Simulation summary

| compound | space group | case | method | formation energy with Fermi level in mid gap [eV] |
|---|---|---|---|---|
| RbPaS3 | Pm-3m | W on Pa's site, in the growth that favours it most | r2SCAN+rVV10 with HSE06 band edges | 2.56 |